Task: estimate the r²SCAN result for Si substituting for Ga in Pt2Ga2Al in P-3m1 (1 in 18).
Answer: substitution energy 0.5 eV

Task: estimate the HSE result for a Bi atom occupying a Ni lattice site in fluorite-type nickel disilicide (1 in 16) (remark: doubtful).
Answer: substitution energy 6.8 eV